Simulation summary

We ran DFT (r2SCAN) on the boundary of a (21-33) twin in WC (structure type WC) (remark: not checked against measurements) and found that its work of separation (W_sep) is 4.69 J m-2.
We ran optB88-vdW//r2SCAN+rVV10 on the reaction RuCp2 → C10H9Ru* + H* (by C-H scission, with the H going to the surface's N; RuCp2 = bis(cyclopentadienyl)ruthenium) at a full inhibitor layer of ethanol (bound by EtOH → C2H5O* + ½ H2; 6.7 per nm²) on pristine TiN(100) (1.78 nm² of surface per supercell) (remark: not checked against measurements; from a constrained structure, not a true saddle) and found that its TS energy relative to separated reactants is 3.88 eV, its activation energy from the adsorbed state is 4.49 eV and its change in transition-state energy on inhibition, inhibited minus uninhibited, most favourable site on each surface is 3.57 eV.
When an intermediate of the gas-phase reaction Al(CH3CH(CH3)O)(CH3)2 + HOSiH2OSiH2OH → Al(OSiH2OSiH2OH)(CH3CH(CH3)O)(CH3) + CH4 (singlet, whose only reacting bonds are the old H-O and the new Al-O and the new H-C; path: direct proton transfer from the second OH; second reactant: a molecular model of a pair of neighbouring silanols; surface modeled: silica) is calculated with PW6B95-D3(BJ)//ωB97X-D3(BJ) (remark: not checked against measurements), the H(298 K) − ΣH(free reactants, 298 K) is -243.7 kJ mol⁻¹.
We ran LC-ωPBE-D3(BJ)/SMD//B3LYP-D4 on H2O2 oxidation of the Si–H bond of the Si model cluster Si(SiH3)3–H in water (3 additional explicit water molecules, 1 M etchant, stepwise oxidation) (remark: this method missed its lab check) and found that its Gibbs free energy of the reactant complex relative to the separated reactants at 25 °C is 30.7 kJ mol⁻¹, its Gibbs energy change at 25 °C on going from the separated reactants to transition state 1 (Si-O formation accompanied by 2 H transfers) is 119.0 kJ mol⁻¹, its ΔG(INT) vs. separated reactants (adduct, 25 °C) is 116.9 kJ mol⁻¹, its Gibbs free energy of TS2 (H–O bond formation, Si–H and O–O bond cleavage) relative to the separated reactants at 25 °C is 173.3 kJ mol⁻¹ and its ΔG_PC relative to isolated reactants (T = 25 °C) is -379.5 kJ mol⁻¹.
We ran DFT (PBEsol) on hexagonal Si3N4 (P6_3/m) (β-Si3N4 structure, equibiaxial tensile strain in the (0001) plane, out-of-plane lattice relaxed) and found that its true stress averaged over the two in-plane directions at ε_biax = 12% is 42.8 GPa, its true stress averaged over the two in-plane directions at ε_biax = 13.1% is 43.1 GPa, its true stress averaged over the two in-plane directions at ε_biax = 14% is 43.0 GPa, its true stress averaged over the two in-plane directions at ε_biax = 15% is 41.3 GPa and its true stress averaged over the two in-plane directions at ε_biax = 16% is 34.9 GPa.
We ran HSE06 on r2SCAN+rVV10 geometries on the perovskite modification of PbTiO3 ((001) epilayer with -3% biaxial strain, sp. gr. P4mm) (remark: not checked against measurements; functionals give different forms of the perovskite cell) and found that its calculated band gap E_g is 2.98 eV.
When the [1-210] step (for a miscut toward (10-10)) on the (10-11) surface of hexagonal Ru (P6_3/mmc) (one-layer step derived from non-reconstructed vicinal (40-43), 18.2 Å terraces capped by a narrowly spaced plane pair, second most energetically favorable edge termination at the PBEsol level, its lowest-coordination site being Ru with 6 nearest neighbors, results for the Ru atom having 10 neighbors inside a 3.15 Å radius) is calculated with DFT (PBEsol), the z − z_bulk (z along the outward normal of the vicinal surface) is 0.02 angstrom, the mean bond strain with respect to the bulk crystal is -0.5 % and the centre of the occupied d band (ε_d − E_F) is -2.97 eV.
We ran RPBE//r2SCAN+rVV10 on the etch step *NiCl + *Cl → NiCl2(g) (the Ni is an adatom, and takes Cl from the terrace) on NiAl(110) with 1.1 Cl per nm² on its terrace (0.92 nm² cell) (remark: not checked against measurements; the saddle may be that of another motion) and found that its activation energy E_a is -0.04 eV.
When the gas-phase reaction Hf(N(CH3)2)3Cp + Si(OH)(NH2)3 → Hf(OSi(NH2)3)(N(CH3)2)3 + CpH (second reactant: a molecular model of a silanol on nitride; surface modeled: silicon nitride) is calculated with ωB97X-D3(BJ), the length of the reacting Hf–C bond in the first reactant is 2.51 angstrom, the Mayer bond order of the reacting Hf-C bond in the first reactant is 1.60, the Hirshfeld charge of Hf in the first reactant is 0.63 e, the H–O bond length (reacting bond, second reactant) is 0.96 angstrom and the Mayer bond order (MBO) of the reactive H–O bond in the second reactant is 0.94.
When a freestanding 6-cation-layer (-201) slab cleaved from bulk C2/m β-Ga2O3 (indices based on a 12.2 × 3.0 × 5.8 Å unit cell, 2×1 supercell, coverage of 2 NH3 per 45 Å² on each side) is calculated with LDA on r2SCAN+rVV10 geometries (remark: not checked against measurements), the E_surf (mean of both faces, relative to the crystal and free NH3 at 0 K) is 0.06 J m-2, the energy relative to the bulk β (C2/m) phase and free NH3 at 0 K is 13.1 meV per cation and the reaction energy per NH3 taken up by the bare film (negative if exothermic) is -1.426 eV.
We ran one-shot HSE06 on r2SCAN+rVV10 orbitals and geometries on a freestanding (110)-oriented film of rocksalt GaN (Fm-3m, 16 cation layers thick) (clean surface) (remark: this method missed its lab check; the k-mesh can miss a band edge) and found that its bulk-referenced ionization potential (average of the two surfaces) is 6.14 eV.
We ran PBEsol + non-self-consistent spin-orbit coupling on rescaled r2SCAN geometries on a freestanding 1.12-nm-thick (111)-oriented thin film of cubic RuAl (Pm-3m) (13 atomic planes, top and bottom surfaces terminated by aluminum) and found that its density of states at the Fermi level is 1.14 states/(eV atom).
We ran ωB97M-V without VV10//ωB97X-D3(BJ) on gaseous PbOF (name: fluorooxolead) and found that its μ is 4.71 D.
When the etch step (*O)3Si(CF3) + H2O(g) → (*O)3Si(OH) + CHF3(g) (H2O replacing CF3) on α-cristobalite SiO2 cut along the (101) plane and hydroxylated to 4.9 Q³ Si–OH groups per nm² (simulation box with 1.63 nm² in-plane area) is calculated with HSE06-D3(BJ)//r2SCAN+rVV10 (remark: r2SCAN+rVV10 missed its lab check on barriers; a higher saddle may lie on the way), the activation barrier relative to the adsorbed reactants is 1.71 eV, the barrier height relative to the separated reactants is 1.17 eV and the reverse activation barrier with respect to the adsorbed final state is 2.93 eV.
When the band of the C-H stretch of CH bonded to three C (3 modes per cell) at the reacting site after the step C-H* + SiMe3(NMe2) → C-SiMe3* + HNMe2 on diamond(111), with one H on each top C atom (0.9 nm² cell) is calculated with DFT (PBEsol) (remark: not checked against measurements; the product may have lower forms), the IR intensity per cell with the field normal to the surface is 5.0 km/mol.
We ran rev-vdW-DF2//r2SCAN+rVV10 on the reaction SiH3* → SiH* + H2(g) (elimination from an adsorbed fragment; the group's H leaves with one of its own H atoms) at two bonded surface atoms (Si-SiH3 and Si-H) on otherwise H-passivated Si(110) surface (slab model with a 1.25 nm² lateral cell) (remark: not checked against measurements) and found that its energy of reaction to the separated products is 1.90 eV, its surface reaction energy excluding product desorption is 1.83 eV and its desorption energy of the gaseous product is 0.07 eV.
When an isolated neutral K–K atom pair (lowest electronic state found, relative to the separated-atom limit) is calculated with scalar-relativistic LDA (remark: not checked against measurements), the two-body interaction energy at 3 Å separation is -0.346 eV and the two-body interaction energy at 3.25 Å separation is -0.533 eV.
We ran hybrid DFT (HSE06) on Mo-site Ta in free-standing 2H-MoTe2 single layer (remark: a lower bound, as the guest's own compounds aren't counted; not checked against measurements) and found that its neutral defect formation energy (Mo-rich, Ta from bcc Ta) is -0.24 eV and its neutral defect formation energy (Te-rich, Ta from bcc Ta) is -1.24 eV.
We ran DLPNO-CCSD(T)/CBS//B3LYP-D4 plus ωB97M-V/SMD solvation on the aqueous Si-Si bond oxidation reaction SiH2(OH)-SiH2SiH3 + H2O2 (cluster model of silicon) (3 additional explicit water molecules, 1 M etchant, stepwise oxidation) (remark: this method missed its lab check) and found that its Gibbs free energy of the reactant complex relative to the separated reactants at 25 °C is 26.2 kJ mol⁻¹, its relative Gibbs energy of TS1 (Si-O bond forming and H transfer, 25 °C, separated reactants taken as zero) is 86.5 kJ mol⁻¹, its ΔG(INT) vs. separated reactants (adduct, 25 °C) is 85.4 kJ mol⁻¹, its free energy of the second transition state (Si–O bond forming, Si–Si and O–O bonds breaking, hydrogen transfer) with respect to the isolated reactants at 25 °C is 107.4 kJ mol⁻¹ and its ΔG_PC relative to isolated reactants (T = 25 °C) is -507.8 kJ mol⁻¹.
When an isolated ZnO(11-20) slab of 10 cation planes built from the P6_3mc wurtzite phase (double-sided HF adsorption, 1 per side per 29 Å² cell) is calculated with r2SCAN+rVV10 (remark: not checked against measurements), the cation layer 1–2 spacing (surface layer = 1, avg. of both sides) is 1.534 angstrom, the cation layer 2–3 spacing (surface layer = 1, avg. of both sides) is 1.645 angstrom, the cation layer 3–4 spacing (surface layer = 1, avg. of both sides) is 1.603 angstrom, the cation layer 4–5 spacing (surface layer = 1, avg. of both sides) is 1.623 angstrom and the cation layer 5–6 spacing (surface layer = 1, avg. of both sides) is 1.610 angstrom.
We ran PBEsol ΔSCF on r2SCAN+rVV10 geometries on a surface Al atom (bonded to H and 3 O; 0.7 Å above the adsorbate-free surface's top heavy atom) beside reacted SiH2I2 (split into SiH (on O), H (on Al) and 2 × I (on Al)) on bare α-Al2O3(0001) (coverage 0.73 per nm²) (remark: its lab check passed, but had no case like this; its calibration, in a metal, may not carry over; other products may be lower) and found that its binding energy E_b of the aluminum 2p3/2 level with respect to the vacuum level of the surface without adsorbates (calibrated to one measured line) is 77.66 eV.
We ran HSE06 on r2SCAN geometries on a Zn atom (bonded to 4 O; to 5 O without the defect; 2.45 Å from the defect) at an O vacancy (charge +2; the missing O was bonded to 3 In and 1 Zn; nearest metals In at 2.2 Å, In at 2.4 Å, Zn at 2.5 Å, In at 2.5 Å and Zn at 3.1 Å) in a-InGaZnO4 (remark: such values missed their lab check; a learned potential made the glass) and found that its electric quadrupole interaction constant C_Q(⁶⁷Zn) is 22.0 MHz.
When a C atom (bonded to H, 2 C and Co, and to Ti of the surface; C-C 1.45 Å, C-Co 2.00 Å, C-surface Ti 2.45 Å) of intact adsorbed CoCp2 on clean (001) face of TiSi2 in the C54 structure (surface coverage 0.64 nm⁻²) is calculated with r2SCAN ΔSCF on r2SCAN+rVV10 geometries (remark: its lab check passed, but had no case like this; the thin slab distorts; the surface is metastable, as it has a lower form; partly dissociated, with a bond stretched by over 18%), the Fermi-referenced C 1s XPS binding energy calibrated to a single measured peak is 284.29 eV.
When Os_Hf in monoclinic HfO2 (P2_1/c) (most stable configuration of each charge state) is calculated with hybrid DFT (HSE06) (remark: the supercell may bias an open shell's anisotropy; not checked against measurements), the strain derivative of the defect formation energy, dE_f/dε, for biaxial tension in the (001) plane, q = -1, E_F at the VBM is 10 meV/% and the linear coefficient of E_f(ε) for uniaxial stress in the [100] direction, ε > 0 in tension, charge state -1, ε_F at the VBM is -49 meV/%.